At the transition-state theory on HSE06-D3(BJ)//r²SCAN+rVV10 level, the reaction O-Zr(NMe2)(OH)2* + H2O → O-Zr(OH)3* + HNMe2 (co-reactant's ligand exchange; following O-H* + Zr(NMe2)4 → O-Zr(NMe2)3* + HNMe2 and then O-Zr(NMe2)3* + H2O → O-Zr(NMe2)2(OH)* + HNMe2 and then O-Zr(NMe2)2(OH)* + H2O → O-Zr(NMe2)(OH)2* + HNMe2; the grafted Zr is bonded to one O and one OH of the surface) on α-cristobalite SiO$_2$(101) with a single-silanol surface concentration of 4.9 × 10¹⁴ cm⁻² (lateral cell size 1.63 nm²) (remark: r2SCAN+rVV10 missed its lab check on barriers) shows a base-10 log of the elementary-step rate constant, in s⁻¹, from the adsorbed initial state at 100 °C of 8.9, a base-10 log of the elementary-step rate constant, in s⁻¹, from the adsorbed initial state at 200 °C of 9.9, a base-10 log of the elementary-step rate constant, in s⁻¹, from the adsorbed initial state at 300 °C of 10.6 and a base-10 log of the elementary-step rate constant, in s⁻¹, from the adsorbed initial state at 400 °C of 11.0.